Calculated properties

F-decorated V_O near the interface of Al-doped HfO2/SiO2 on Si(001), 0.5 Å into the amorphous SiO2 from interface 2, the first interface of SiO2 with HfO2 by r2SCAN (remark: one site in one model; includes a wider rearrangement of the stack; not checked against measurements) → F binding energy (positive if bound) relative to interstitial F 1.5 Å into amorphous SiO2, Fermi level at the VBM of Si 1.56 eV